Calculated properties

r2SCAN+rVV10 run on Ru(0001), with a full layer of H in fcc hollows, reaction MoO2Cl2 → MoO2Cl* + Cl*, 1.01 nm² cell (remark: not checked against measurements) finished: E(adsorbed products) − E(separated reactants), with the surface annealed = -0.41 eV